At the HSE06 level, silicon substituting for germanium complexed with aluminum substituting for germanium (SiGe–AlGe) in quartz-type GeO2 (charge +1, spin 1, about C1 symmetry, nucleus: O with 1 Si at 1.60 Å and 1 Ge at 1.76 Å, 5.33 Å from the atom with the most spin) shows a net p spin on the atom (in its PAW sphere) of 0.066 electrons. According to HSE06, Bi on Hf's site in monoclinic HfO2 in P21/c (charge 0, spin 1/2, about C1 symmetry, nucleus: O with 3 Hf at 2.15 to 2.22 Å, 1 Bi at 2.26 Å and 1 O at 2.47 Å, 2.26 Å from the atom with the most spin) (remark: this charge is never the stable one) has a net p spin on the atom (in its PAW sphere) of 0.115 electrons. At the HSE06 level, potassium substituting for gallium (KGa) in wurtzite GaN in P63mc (charge +1, spin 3/2, about Cs symmetry, nucleus: N with 4 Ga at 1.94 to 1.95 Å, 2.87 Å from the atom with the most spin, mean of 3 alike) (remark: a state with opposed spins is lower; the ground state is unsure) shows a net p spin on the atom (in its PAW sphere) of 0.035 electrons. According to HSE06, lithium substituting for aluminum (LiAl) in alpha-Al2O3 (charge -1, spin 1/2, about C1 symmetry, nucleus: O with 3 Al at 1.80 to 1.86 Å and 1 Li at 2.23 Å, 2.69 Å from the atom with the most spin) has a net p spin on the atom (in its PAW sphere) of 0.023 electrons. According to HSE06, titanium substituting for zirconium complexed with calcium substituting for zirconium (TiZr–CaZr) in monoclinic ZrO2 in P21/c (charge -1, spin 1/2, about C1 symmetry, nucleus: O with 1 Ti at 1.86 Å, 1 Zr at 2.14 Å and 1 Ca at 2.56 Å, 2.17 Å from the atom with the most spin) (remark: this charge is never the stable one) has a net p spin on the atom (in its PAW sphere) of 0.335 electrons. At the HSE06 level, silver substituting for aluminum (AgAl) in wurtzite AlN (charge -1, spin 1/2, about C3v symmetry, nucleus: N with 3 Al at 1.81 to 1.84 Å and 1 Ag at 2.18 Å, 3.49 Å from the atom with the most spin, mean of 3 alike) shows a net p spin on the atom (in its PAW sphere) of 0.045 electrons. At the HSE06 level, zinc substituting for gallium complexed with iron substituting for gallium (ZnGa–FeGa) in beta-Ga2O3 (charge +2, spin 3, on the Ga site with 4 O at a mean 1.84 Å and the Ga site with 6 O at a mean 2.00 Å, about C1 symmetry, nucleus: O with 2 Ga at 1.90 to 2.03 Å and 1 Zn at 1.98 Å, 3.63 Å from the atom with the most spin) (remark: the ground state is unsure) shows a net p spin on the atom (in its PAW sphere) of 0.557 electrons. According to HSE06, the hydrogen interstitial complexed with fluorine substituting for oxygen (H_{i}–F_{O}) in tetragonal ZrSiO4 in I41/amd (charge +1, spin 1/2, about C1 symmetry, nucleus: O with 1 Si at 1.61 Å and 2 Zr at 2.12 to 2.20 Å, 2.12 Å from the atom with the most spin) (remark: this charge is never the stable one) has a net p spin on the atom (in its PAW sphere) of 0.006 electrons. At the HSE06 level, the hydrogen interstitial complexed with beryllium substituting for boron (H_{i}–Be_{B}) in c-BN (charge -1, spin 1/2, about C3v symmetry, nucleus: N with 4 B at 1.55 to 1.57 Å, 3.19 Å from the atom with the most spin, mean of 3 alike) (remark: this charge is never the stable one) shows a net p spin on the atom (in its PAW sphere) of 0.005 electrons. According to HSE06, bismuth substituting for lanthanum (BiLa) in hexagonal La2O3 in P-3m1 (charge +1, spin 1/2, about C3v symmetry, nucleus: O with 1 Bi at 2.14 Å and 3 La at 2.48 to 2.61 Å, with the most spin, mean of 3 alike) (remark: this charge is never the stable one) has a net p spin on the atom (in its PAW sphere) of 0.168 electrons. At the HSE06 level, iron substituting for yttrium (FeY) in cubic Y2O3 in Ia-3 (charge +1, spin 2, on the Y site with 6 O at a mean 2.28 Å, about Ci symmetry, nucleus: O with 1 Fe at 2.24 Å and 3 Y at 2.24 to 2.29 Å, 2.24 Å from the atom with the most spin, mean of 2 alike) shows a net p spin on the atom (in its PAW sphere) of 0.095 electrons. According to HSE06, yttrium substituting for hafnium complexed with gallium substituting for hafnium (YHf–GaHf) in ZrHfO4 in Pc (polar orthorhombic phase, Hf and Zr in alternate (001) planes, charge -1, spin 1/2, about C1 symmetry, nucleus: O with 1 Ga at 1.95 Å, 1 Zr at 2.27 Å and 1 Y at 2.52 Å, with the most spin) (remark: a lower, rearranged state exists) has a net p spin on the atom (in its PAW sphere) of 0.567 electrons. At the HSE06 level, an oxygen monovacancy complexed with antisite silicon on the hafnium sublattice (VO–SiHf) in hafnon (HfSiO4) (charge -1, spin 1/2, about C1 symmetry, nucleus: O with 2 Si at 1.67 to 1.76 Å and 1 Hf at 2.23 Å, 1.76 Å from the atom with the most spin) shows a net p spin on the atom (in its PAW sphere) of 0.020 electrons. According to HSE06, nitrogen substituting for oxygen (NO) in bixbyite In2O3 (charge +2, spin 1/2, about C1 symmetry, nucleus: N with 1 O at 1.39 Å and 3 In at 2.29 to 2.32 Å, part of the defect and with the most spin) has a net p spin on the atom (in its PAW sphere) of 0.435 electrons. According to HSE06, zinc substituting for titanium (ZnTi) in antiferrodistortive TiSrO3 (charge -1, spin 1/2, about C1 symmetry, nucleus: O with 2 Ti at 1.98 to 2.10 Å and 3 Sr at 2.70 to 2.80 Å, 2.34 Å from the atom with the most spin) (remark: this charge is never the stable one; some of the distortion may be the host's own) has a net p spin on the atom (in its PAW sphere) of 0.355 electrons. At the HSE06 level, a K dopant on a Zn site in wurtzite ZnO in #186 (charge 0, spin 1/2, about Cs symmetry, nucleus: O with 4 Zn at 1.93 to 1.99 Å, 2.85 Å from the atom with the most spin, mean of 2 alike) shows a net p spin on the atom (in its PAW sphere) of 0.038 electrons. At the HSE06 level, titanium substituting for magnesium complexed with fluorine substituting for oxygen (TiMg–FO) in B1 MgO (charge 0, spin 3/2, about Cs symmetry, nucleus: O with 5 Mg at 2.05 to 2.11 Å and 1 Ti at 2.23 Å, 2.23 Å from the atom with the most spin) shows a net p spin on the atom (in its PAW sphere) of 0.007 electrons. At the HSE06 level, an oxygen monovacancy complexed with sulfur substituting for oxygen (VO–SO) in low quartz (SiO2) (charge -1, spin 1/2, about C1 symmetry, nucleus: O with 2 Si at 1.60 to 1.69 Å, 1.69 Å from the atom with the most spin) (remark: a lower, rearranged state exists) shows a net p spin on the atom (in its PAW sphere) of 0.060 electrons.